At the PET-MAD-S 1.6 (machine-learned potential) level, rhombohedral SrAgCu2 (space group #160) shows a bulk modulus K of 52 GPa.
At the B3LYP+SOC level, Al2SbP (space group P-4m2) shows a bulk modulus K of 64 GPa.
According to PET-OMat-S (machine-learned potential), orthorhombic HfZr2Ti2N5 (space group #71) has a bulk modulus K of 251 GPa.
According to MACE-MPA-0 (machine-learned potential), Sc5TiIn6 (space group Immm) has a bulk modulus K of 65 GPa.
At the GGA-PBEsol level, monoclinic Ag4In5 (space group #12) shows a bulk modulus K of 64 GPa.
According to GGA-PBEsol, NaBaHgBi (space group F-43m) has a bulk modulus K of 28 GPa.
At the MACE-MPA-0 (machine-learned potential) level, rhombohedral NiAu4Sn10 (space group #166) shows a bulk modulus K of 70 GPa.
According to PET-OMAD-S (machine-learned potential), monoclinic La8As3PSe4 (space group #5) has a bulk modulus K of 72 GPa.
At the SevenNet-0 (machine-learned potential) level, orthorhombic CoNiInSb (space group #51) shows a bulk modulus K of 117 GPa.
At the GGA-PBEsol level, monoclinic Y2Fe2CSi2 (space group #12) shows a bulk modulus K of 139 GPa.
According to GGA-PBEsol, monoclinic W3Ta2MoAl2 (space group #6) has a bulk modulus K of 237 GPa.
According to GGA-PBEsol, Ca3AgIn2 (space group P4/mmm) has a bulk modulus K of 40 GPa.